DFT results

Crystal	Symmetry	Case	Method	Remark	Result
Mo(110) (clean surface)	-	reaction [C5H14NSi]* + HfCl4 → Cl* + [C5H14NSi]HfCl3* at a full inhibitor layer of (dimethylamino)trimethylsilane (bound by SiMe3(NMe2) → SiC5H14N* + ½ H2; 2.0 per nm²), 1.54 nm² supercell	optB88-vdW//r2SCAN+rVV10	not checked against measurements	transition-state energy relative to the separated reactants 0.48 eV; activation barrier from the adsorbed state 1.04 eV; E(adsorbed products) − E(separated reactants) 0.00 eV
tetragonal (P42/nmc) HfO2 with Ti on 12.5% of the cation sites	-	clamped to the polar phase's (001) plane at -2% biaxial strain, in its own lowest orientation, one quasi-random Hf28Ti4O64 cell	r2SCAN+rVV10	the tetragonal cell is distorted, and is tetragonal only on average	ECN of Ti 4.8; average bond length of Ti 1.906 Å; ECN of Hf 6.4; average bond length of Hf 2.111 Å; ECN of O 3.1; average bond length of O 2.081 Å
a-HfO₂ on a-InGaZnO₄	-	O atom (bonded to 1 Ga at 1.83 Å and 2 In at 2.02 to 2.21 Å; 2.8 Å from the defect's centre; 5.1 Å into the amorphous InGaZnO4 from the interface) at an O vacancy (charge +2; 5.2 Å into the amorphous InGaZnO4 from the interface) in a stack	r2SCAN ΔSCF on HSE06 geometries	atoms' shifts narrowly missed their lab check; one small model of the interface; includes a wider rearrangement of the stack; atoms move off their sites	ΔE_B(O 1s) relative to the same atom in the defect-free system 0.87 eV
an extra Ru atom in amorphous Hf41Si11N48	-	relaxed from the largest voids, mean over sites	RPBE on r2SCAN geometries	not checked against measurements; a learned potential made the glass	solution energy referenced to bulk Ru 0.03 eV
the gas-phase dissociative electron attachment e⁻ + CH2(SiCl3)2 → SiCl3CH2SiCl2 + Cl⁻	-	parent molecule: bis(trichlorosilyl)methane	ωB97M-V//ωB97X-D3(BJ)	not checked against measurements	thermodynamic energy threshold E_thr at 0 K 1.27 eV
V_O + N near the interface of a-SiO₂ on a-InGaZnO₄ (model 2)	-	depth in a-SiO₂ = 0.5 Å, relative to interface 2	HSE06 hybrid DFT	one site in one model	net spin moment of the cell at charge +1 0.00 Bohr magnetons; N–O bond length, the shortest bond of the N atom, in charge state +1 1.531 Å; IAO atomic charge of N for the defect in charge state +1 -0.92 e
polar orthorhombic (Pca21) HfO₂ with Mg on 3.12% of the cation sites and compensating vacancies on 1.56% of the O sites	-	film orientation (001), -3% biaxial strain, Hf₃₁MgO₆₃ simulation cell, one quasi-random structure	r2SCAN+rVV10	-	density ρ 10.720 g/cm3; effective polar optical phonon frequency 333 cm⁻¹
polar orthorhombic (Pca21) ZrO₂ with Sc on 6.25% of the cation sites and compensating vacancies on 1.56% of the O sites	-	film orientation (111), +2% biaxial strain, Zr₃₀Sc₂O₆₃ simulation cell, one quasi-random structure	r2SCAN+rVV10	-	mean Z* of Sc 3.95 e; mean Z* of Zr 5.34 e; mean Z* of O -2.67 e
the reaction AlH(CH3)2* → Al(CH3)2* + H* on Al/Ni-terminated NiAl(110) precovered with 8.5 CO per nm²	-	0.94 nm² cell	RPBE//rev-vdW-DF2	any barrier to entering the layer is left out	E_TS relative to the gas-phase reactant 0.71 eV
amorphous MoO3 with 4.1 OH per nm² (a model of molybdenum's native oxide)	-	reaction Ru(chd)(CO)3 → Ru(chd)(CO)2* + CO (Ru(chd)(CO)3 = tricarbonyl(1,3-cyclohexadiene)ruthenium), 1.46 nm² cell	optB88-vdW//r2SCAN+rVV10	r2SCAN+rVV10 missed its lab check on barriers; an electron probably moves on adsorption; from a constrained structure, not a true saddle; one patch of a glass that a learned potential made	activation barrier from the adsorbed state 0.94 eV
a-HfO₂ (6.7 OH/nm²)	-	3-hexyne adsorbed, 1.19 nm² supercell	transition-state theory on HSE06-D3(BJ)//r2SCAN+rVV10	not checked against measurements; one patch of a glass that a learned potential made	Arrhenius E_des for intact molecular desorption at 250 °C 0.95 eV; log10(k_des/s⁻¹) for molecular desorption at 150 °C 5.7; log10(k_des/s⁻¹) for molecular desorption at 250 °C 7.9; log10(k_des/s⁻¹) for molecular desorption at 350 °C 9.3; log10(k_des/s⁻¹) for molecular desorption at 450 °C 10.3
diamond cubic Si	Fd-3m	Ga migration by the interstitial mechanism, path: the lowest for long-range travel, charge +1	GGA-PBEsol	the same calculation in r2SCAN missed its lab check	migration volume (positive if pressure raises the barrier) 2.2 Å3; strain derivative of the migration barrier for biaxial strain in the (001) plane (tensile positive) -15 meV/%; lowest (signed) strain coefficient of the migration energy among orientations, under uniaxial tension along [110] -60 meV/%; maximum strain derivative of the migration barrier over orientations, uniaxial stress along [110] (tensile strain positive) 46 meV/%
F adsorbed on free-standing monolayer 1T-PtS₂	-	-	r2SCAN+rVV10	such values missed their lab check	ε(+/0) − E_v 0.88 eV; E_c − ε(+/0) 1.19 eV; charge-state transition energy E(+1/0) on the absolute vacuum scale -5.80 eV; ε(0/-) − E_v 1.53 eV; E_c − ε(0/-) 0.54 eV; charge-state transition energy E(0/-1) on the absolute vacuum scale -5.15 eV
amorphous InGaZnO_x (In/Ga/Zn molar ratio 2/1/2)	-	Zn atom (neighbours O at 1.85, 1.91 and 2.10 Å; nearest metal Zn at 2.73 Å; 1.89 Å from the defect) at an O vacancy (charge +1; the missing O was bonded to 1 In and 3 Zn; nearest metals Zn at 1.6 Å, Zn at 1.9 Å, In at 2.5 Å, Zn at 3.2 Å and Zn at 3.5 Å)	LAK on r2SCAN geometries	not checked against measurements; a learned potential made the glass; the isotropic part lacks core polarization; this form is never the stable one in HSE06	A_iso(⁶⁷Zn) 141 MHz; principal value of A(⁶⁷Zn) with the smallest magnitude 130 MHz; ⁶⁷Zn hyperfine principal value (intermediate in magnitude) 135 MHz; zinc-67 principal hyperfine parameter A of largest magnitude 159 MHz
an O vacancy holding one H in amorphous Ga2O3	-	charge -1, with H bonded to Ga at 1.57 Å, and 2.60 Å from the nearest O	r2SCAN meta-GGA	a learned potential made the glass; this method's wavenumbers just missed their lab check	highest H vibrational frequency in the harmonic approximation 1849 cm⁻¹; Bader atomic charge of H -0.46 e
θ-CuAl₂ (112)[1-10] symmetric tilt grain boundary with Cl replacing Al	-	solute coverage 1.21 atoms/nm²	r2SCAN meta-GGA	not checked against measurements; may include another fault beside the boundary; a lower structure may exist	segregation energy relative to the equivalent site in bulk CuAl₂ (negative if bound), most stable site -0.86 eV
Zn(C₂H₅)₂ + CH₃OH → Zn(C₂H₅)(CH₃O) + C₂H₆ TS (protolysis, gas phase)	-	singlet reaction channel	ωB97X-D3(BJ)	-	breaking Zn–C bond length 2.20 Å; Zn-C Mayer bond order (breaking bond) 0.53; breaking H–O bond length 1.22 Å; H-O Mayer bond order (breaking bond) 0.42; length of the developing zinc–oxygen bond 2.02 Å; Zn–O Mayer bond order (forming bond) 0.41
zinc-blende aluminum arsenide	F-43m, #216	substitutional vanadium on the Al site, charge state 0, 2 unpaired spins, defect concentration 1e20 cm⁻³	PBEsol (partly with r2SCAN force constants) + T-matrix and Boltzmann transport	the same calculation in r2SCAN missed its lab check; leaves out scattering by the defect's spin or reorientation	mean phonon scattering rate at 0.5 THz due solely to defect-induced IFC changes 0.018 ns⁻¹; mean phonon scattering rate at 1 THz due solely to defect-induced IFC changes 0.35 ns⁻¹; mean phonon scattering rate at 1.5 THz due solely to defect-induced IFC changes 2.3 ns⁻¹; mean phonon scattering rate at 2 THz due solely to defect-induced IFC changes 12 ns⁻¹; mean phonon scattering rate at 3 THz due solely to defect-induced IFC changes 30 ns⁻¹; mean phonon scattering rate at 4 THz due solely to defect-induced IFC changes 28 ns⁻¹
InGaZnO4 (R3m) with La on 25% of the Zn sites (3.1×10²¹ cm⁻³)	-	crystal with Ga and Zn in separate layers, periodic array of neutral dopants, at the undoped r2SCAN lattice, no spin-orbit coupling	HSE06 on r2SCAN geometries	this method missed its lab check	calculated carrier-induced bandgap shift at matched electron density (undoped host, uniform neutralising background) -0.244 eV; upward shift of the absorption onset energy (pristine host, same electron density, uniform neutralising background) 1.878 eV; optical effective mass of the undoped host with the same number of electrons added in a jellium background 0.610 m_e; unscreened Drude plasma energy with the dopants replaced by jellium at the same free-electron density 2.63 eV
amorphous indium zinc oxide with an atomic In:Zn ratio of 1:5	-	Zn atom (neighbours O at 1.84, 1.87 and 1.92 Å; nearest metal Zn at 2.89 Å; 2.66 Å from the defect) at an O vacancy (charge +2; the missing O was bonded to 3 In and 2 Zn; nearest metals In at 2.5 Å, In at 2.5 Å, Zn at 2.5 Å, In at 2.6 Å and Zn at 2.7 Å)	r2SCAN meta-GGA	such values missed their lab check; a learned potential made the glass	⁶⁷Zn quadrupolar coupling constant C_Q 58.7 MHz; η (EFG) 0.31
polar orthorhombic (Pca21) ZrO₂ with Sr on 3.12% of the cation sites and compensating vacancies on 1.56% of the O sites	-	epitaxially strained to the (111) plane of the polar phase at +3% biaxial strain, in its own lowest-energy orientation, single Zr₃₁SrO₆₃ SQS	HSE06 on r2SCAN+rVV10 geometries	not checked against measurements	calculated E_gap (counting any defect levels) 5.13 eV
clean (100) surface of TiN	-	reaction RuCp2 → C10H9Ru* + H* (by C-H scission, on the surface's metal atoms; RuCp2 = bis(cyclopentadienyl)ruthenium) at a full inhibitor layer of acetic acid (bound by AcOH → C2H3O2* + ½ H2; 5.6 per nm²), less one molecule per cell,, 1.78 nm² supercell	optB88-vdW//r2SCAN+rVV10	not checked against measurements; other bonds change too	E(adsorbed products) − E(separated reactants) 0.49 eV
gas-phase dipolar dissociation e⁻ + AlCl₃(PH₃) → AlCl₃⁻ + PH₃⁺ + e⁻	-	-	CCSD(T)//ωB97X-D3(BJ)	not checked against measurements	thermodynamic energy threshold E_thr at 0 K 9.25 eV
amorphous InGaZnO₄ with a low mass density of 4.75 g cm⁻³	-	O atom (of a hydroxyl; neighbours Zn at 2.05 Å (which has 4 O), In at 2.10 Å (5 O), Zn at 2.10 Å (4 O); H at 1.042 Å; 1.04 Å from the defect) at interstitial H (charge +1; as a hydroxyl; nearest metals Zn at 2.5 Å, In at 2.6 Å, Ga at 2.6 Å, Zn at 2.6 Å and Zn at 2.8 Å)	r2SCAN ΔSCF	a learned potential made the glass; includes a lasting rearrangement of the glass; without the cell's charged background, about 0.2 eV higher per unit of positive charge	ΔBE(O 1s) relative to the O mean in the defect-free film 0.92 eV
reaction SnF₂(g) + e⁻ → SnF(g) + F⁻(g)	-	-	PBE0-D3(BJ)//ωB97X-D3(BJ)	not checked against measurements	thermodynamic energy threshold E_thr at 0 K 1.88 eV
wurtzite gallium nitride	-	substitutional Cr on the Ga site (Cr_Ga), charge 0, spin 3/2, about C1 symmetry, nucleus: Ga with 4 N at 1.92 to 1.95 Å, 3.23 Å from the atom with the most spin	r2SCAN on HSE06 geometries	-	⁶⁹Ga nuclear quadrupole coupling eQV_zz/h 3.15 MHz; spin density integrated over the atom's Voronoi cell 0.016 electrons
third transition state in the aqueous cleavage of the Si-N bond of Si(OSiH3)3-NHSiH3 (a cluster model of silicon oxynitride) by water (helped by H3PO4)	-	3 further explicit waters, etchant at 1 mol/L, associative path; at this point: Si-N breaks	ωB97M-V/SMD//B3LYP-D4	-	Si–N(leaving group) Wiberg bond index 0.19; intrinsic atomic orbital partial charge on the central silicon atom 1.89 e; q_IAO(leaving N) -0.97 e
gas-phase reaction SiH2Cl2 → SiHCl + HCl	-	-	PBE0-D3(BJ)	-	magnitude of the imaginary vibrational frequency at the first-order saddle point 678 cm⁻¹; transition-state Si-H bond length (bond being broken) 1.716 Å; transition-state Si-Cl bond length (bond being broken) 2.564 Å; TS Cl-H bond distance (bond being made) 1.491 Å
Al8 Mo3	C2/m, #12	vacancy-mediated Mo self-diffusion jump, Mo(2a) → Mo(4i) jump, distance 3.68 Å, fractional displacement (0.09, 0, -0.34), cell angle β = 101°	GGA-PBEsol	not checked against measurements; another atom leaves its site on the way	forward hop barrier 7.28 eV; energy barrier for the reverse jump 7.57 eV
reaction RhH(CO)₂(g) + e⁻ → Rh(CO)₂(g) + H⁻(g)	-	-	ωB97M-V//ωB97X-D3(BJ)	not checked against measurements	thermodynamic energy threshold E_thr at 0 K 2.16 eV
aqueous cleavage of the Si-O bond of Si(OH)2-O in the ring Si(OH)2O(SiH2O)4 (a cluster model of SiO2) by H3PO4	-	1 M etchant, 3 more waters treated explicitly, associative channel	ωB97M-V/C-PCM//B3LYP-D4	this method missed its lab check	Gibbs free energy barrier at 25 °C (largest rise from the reactants or any preceding minimum) 62.9 kJ/mol; common logarithm of the transition-state theory (TST) rate per bond per second in 1 molar etchant at 25 °C 1.8
the reaction Ta((CH3)3CN)(N(CH3)2)3* → Ta((CH3)3CN)(N(CH3)2)2* + N(CH3)2* on Al-terminated Al3Ta(110)	-	-	harmonic transition-state theory on r2SCAN+rVV10//rev-vdW-DF2	the same calculation in rev-vdW-DF2 missed its lab check on barriers	log10 of the forward rate constant in s⁻¹ at 200 °C 6.8; log10 of the forward rate constant in s⁻¹ at 300 °C 8.1; log10 of the forward rate constant in s⁻¹ at 400 °C 8.9; log₁₀(k_−1/s⁻¹), reverse step, per site with θ = 1 for each reacting adsorbate, T = 300 °C 0.9; log10 of the reaction probability per incident gas molecule at 300 °C 0.0